First-principles data

compound  case  method  remark  result
amorphous InGaZnO4 cooled from the melt at 3 K/ps  O atom (bonded to 1 Ga and 2 Zn at 1.88 to 1.93 Å), defect-free quenched configuration #3  r2SCAN with semicore states  such values missed their lab check; a learned potential made the glass  ¹⁷O C_Q 4.37 MHz
pair of neutral K and Pd atoms in vacuum  collision treated classically, repulsive wall only, lowest state found, as a function of relative translational energy  scalar-relativistic ωB97M-V  not checked against measurements  momentum transfer cross-section σmt at a collision energy of 100 eV 3.91 Å²; momentum transfer cross-section σmt at a collision energy of 300 eV 2.43 Å²; momentum transfer cross-section σmt at a collision energy of 1000 eV 1.33 Å²; momentum transfer cross-section σmt at a collision energy of 3000 eV 0.657 Å²
the gas-phase silylation RuCl2(CO)3 + SiH4 → Ru(SiH3)Cl(CO)3 + HCl  -  transition-state theory with Eckart tunneling on PBE0-D3(BJ)//ωB97X-D3(BJ)  not checked against measurements  log10 k_HPL at 100 °C (k in cm³/molecule/s) -13.1; log10 k_HPL at 200 °C (k in cm³/molecule/s) -13.1; log10 k_HPL at 300 °C (k in cm³/molecule/s) -13.1; log10 k_HPL at 400 °C (k in cm³/molecule/s) -13.0
benzaldehyde adsorbed on α-cristobalite SiO2(101) with 2.4 OSiMe3 and 2.4 OH per nm²  non-dissociative adsorption, θ = 0.61 nm⁻²  HSE06-D3//r2SCAN+rVV10  not checked against measurements; distant slab atoms move, so it may depend on the cell's size; one of several forms of this termination; at best metastable, as a reacted form is lower in r2SCAN+rVV10  adsorbate binding energy Eb (more negative = stronger binding) -0.81 eV
clean (0001) facet of Ru  reaction [C4H10O3P]H* + Hf(NMe2)4 → [C4H10O3P]Hf(NMe2)3* + HNMe2 (Hf(NMe2)4 = tetrakis(dimethylamido)hafnium) at a full inhibitor layer of butylphosphonic acid (bound by BuPO3H2 → PC4H10O3* + ½ H2; 5.7 per nm²), less one molecule per cell,, 1.57 nm² supercell  optB88-vdW//r2SCAN+rVV10  not checked against measurements; a chelated product may be lower; a product has no bond to the surface, and might desorb; the reference layer relaxed to a lower form  ΔE, separated reactants → adsorbed products -1.20 eV
decomposition of adsorbed SiH3N(CH3)2 to adsorbed N(CH3)2 and adsorbed SiH3 on the W(110) surface  -  RPBE//rev-vdW-DF2  it probably has a faster way to split  transition-state energy relative to the adsorbed reactant 0.44 eV; apparent activation energy relative to the gas-phase reactant -1.61 eV
Si0.5Ge0.5(001) channel strained to Si with HfO2/SiO2 as gate dielectric  model's 13 Si atoms bonded to four O in the amorphous SiO2 on the channel's upper face in a stack  PBEsol on HSE06 geometries  atoms' shifts narrowly missed their lab check; one small model of the interface; the alloy is an ordered stand-in; the frozen core made Si's shifts 12% too large in test molecules; includes this model's interface dipole  average initial-state Si 2p core-level shift relative to the mean binding energy inside the Si0.5Ge0.5 1.27 eV; minimum initial-state Si 2p core-level shift relative to the mean line inside the Si0.5Ge0.5 0.83 eV; maximum initial-state Si 2p binding energy shift relative to the average line inside the Si0.5Ge0.5 1.70 eV
gas-phase reaction TaI5 + NH3 → TaI4(NH2) + HI  -  PBE0-D3(BJ)  not checked against measurements  ΔrH(298 K) 20.4 kJ/mol; entropy of reaction at 298 K and 1 bar 7 J/(mol K)